DFT results

Calculations on an O atom (bonded to 1 Ga and 2 Zn; 3.79 Å from the defect) at interstitial H (charge +1; as a hydroxyl; nearest metals Zn at 2.4 Å, In at 2.5 Å, Zn at 2.8 Å, Zn at 2.9 Å and Ga at 3.2 Å) in a-InGaZnO4 at a low density of 4.75 g/cm³ with LAK on r²SCAN geometries (remark: such values missed their lab check; a learned potential made the glass; includes a lasting rearrangement of the glass; the sign means little, as η is near 1) yield a ¹⁷O NMR quadrupolar coupling parameter C_Q of 3.68 MHz.